DFT results

gaseous Co(acac)(OOH) (acac: acetylacetonate) was studied in ωB97M-V//ωB97X-D3(BJ), where its ground-state spin multiplicity equals 4.
gaseous Co(Me-amd)(C2H5) (Me-amd: N,N'-dimethylacetamidinate) was studied in ωB97M-V//ωB97X-D3(BJ) (remark: a ground state's spin is unsure), where its ground-state spin multiplicity equals 4.
gaseous Cu(dmae)2⁻ (rearranged, anion of: bis(2-dimethylaminoethoxo)copper) was studied in ωB97M-V//ωB97X-D3(BJ), where its ground-state spin multiplicity equals 1.